Crystal & System & Functional & Remark & C_Q(⁷¹Ga) [MHz] & EFG asymmetry parameter η \\
\hline
a-InGaZnO4 & Ga atom (bonded to 5 O; 3.35 Å from the defect) at interstitial H (charge +1; as a hydroxyl; nearest metals In at 2.5 Å, In at 2.7 Å, Ga at 2.7 Å, Ga at 2.9 Å and In at 3.1 Å) & DFT (r2SCAN) & such values missed their lab check; a learned potential made the glass & 20.4 & 0.33 \\